Q: What does r²SCAN give for Ti2RuNi2Al5 [P4/mmm, tetragonal]?
A: The formation energy is -0.60 eV/atom.

Q: What does r²SCAN give for Rh3S8 [R-3, rhombohedral]?
A: The formation energy is -0.51 eV/atom.